Co4TiZrSi4 [#12] by optB86b-vdW -> density of electronic states g(E) within roughly 0.2 eV on either side of the Fermi level 0.537 states/eV per atom
Ni4TiSiO8 [F-43m], +1.6% uniaxial strain along [001], other dimensions held by DFT-PBEsol -> avg. NN distance rNN 1.829 Å, distance from oxygen to the closest atom in its first coordination shell 1.679 Å, longest O bond length in the first coordination shell 2.021 Å